Calculated properties

Within DFT (LDA), AlB2N3 (P63mc, no. 186) ((0001)-plane biaxial strain: +1%) is found to have a static dielectric constant ε0 of 9.0.